Calculated properties

trigonal PbGeSi in P3m1 was studied in DFT-PBEsol, where its formation energy from the elements equals 0.32 eV/atom.
TiTaGe2 in Pmm2 was studied in DFT-r2SCAN, where its calculated band gap equals 0.00 eV.
Within PBE+D3(BJ), orthorhombic ordered Ga₀.₅Al₀.₅P in Pmc2₁ (uniaxial strain ∥ [001]: -1.2%) is found to have a directionally averaged hole effective mass (harmonic mean) of 0.324 m₀.
Within MACE-MPA-0 (machine-learned potential), TiAl3O6 in R3 (remark: without LO-TO splitting) is found to have a highest optical phonon frequency at Γ of 688 1/cm.
AlTaO4 in Pbcn (-3% biaxial strain in the (100) plane) was studied in DFT-PBE (remark: doubtful: the k-points may have missed a band edge, or a crossing of bands), where its calculated band gap equals 3.36 eV.
orthorhombic Ta₃VO₁₀ in Amm2 (biaxial ε∥ = +2.25%, (100) plane) was studied in DFT-PBEsol, where its calculated Eg (direct) equals 1.535 eV.
Within DFT-PBEsol, a sheet of PbSnO2 (+0.75% uniaxial strain along a shortest lattice vector) (remark: doubtful) is found to have a conduction band minimum below the vacuum level of 3.16 eV.
Within DFT-r2SCAN, tetragonal TiO₂ in P4₂/nmc (remark: doubtful: it includes the strain energy of another functional's geometry) is found to have a formation energy from the elements of -3.18 eV/atom. In the lab, TiO2 (phase not stated) shows a formation enthalpy of -944.7 kJ/mol (298 K).
γ-CuTi-type TiAg was studied in DFT (LDA), where its density of states N(E) averaged over approximately EF ± 0.2 eV equals 0.521 states/eV per atom and its mean Fermi speed equals 3.655 10⁵ m/s.
Within DFT (LDA), hexagonal Laves phase ScFe₂ (biaxial ε∥ = +2%, (0001) plane) is found to have a density of states N(E) averaged over approximately EF ± 0.4 eV of 1.121 states/eV per atom, a spin polarisation in the vicinity of the Fermi level of -2.56 % and a largest local magnetic moment (spin contribution) of 1.331 μ_B.
InAlAsSb in R3m was studied in r2SCAN+D3(BJ), where its mean atomic volume equals 28.3 Å^3/atom.
trigonal ordered CdSe₀.₅Te₀.₅ in P3m1 (biaxial ε∥ = -1.5%, (0001) plane) was studied in DFT-PBE, where its mean atomic volume equals 32.4 Å^3/atom.
tetragonal ordered Sn₀.₅Ge₂.₅V₂ in I4̄ (in the SnSi₄Ge₅ lattice) was studied in DFT-r2SCAN, where its average distance from each atom to its closest neighbor equals 2.581 Å and its mean distance between the vanadium site and the 4 closest atoms equals 2.517 Å.
Within AM05, monoclinic Re₃MoS₅Se₃ in Pm is found to have a density of states N(E) averaged over approximately EF ± 0.4 eV of 0.370 states/eV per atom.
Within MACE-MPA-0 (machine-learned potential), CuPt-ordered InGaSb2 in R3m is found to have a G_VRH of 20.96 GPa, a Young's modulus (Voigt–Reuss–Hill average) of 54.37 GPa, a C11 of 78.11 GPa, a C12 of 30.05 GPa, a C13 of 24.81 GPa and a C33 of 86.10 GPa.
cubic YCu in Pm3̄m was studied in WC, where its density of states N(E) averaged over approximately EF ± 0.2 eV equals 0.583 states/eV per atom and its mean Fermi speed equals 5.839 10⁵ m/s.